Calculated properties

Calculations on the band of the antisymmetric deformation of CH3 bonded to Si (4 modes per cell) at the reacting site after the step O-H* + O-SiMe2(NMe2)* → (O)2SiMe2* + HNMe2 (earlier: SiMe2(NMe2)2 binds at O-H and loses NMe2 as HNMe2) on a-SiO2 (4.1 OH/nm²) (lateral cell size 1.5 nm²) with GGA-PBEsol (remark: such values missed their lab check in r2SCAN+rVV10; one small patch, and a learned potential made the glass; the product may have lower forms) yield an ω_harm (intensity-weighted mean) of 1379 cm⁻¹. With rev-vdW-DF2, we obtain for the band of the bend of SiH bonded to four Si (2 modes per cell) at the reacting site after the step PH3(g) → PH2* + H* (at an adatom and the nearest rest atom (bare Si and bare Si)) on clean Si(111)-2×2 with adatoms (lateral cell size 1.5 nm²) (remark: the product may have lower forms) an ω_harm (intensity-weighted mean) of 542 cm⁻¹.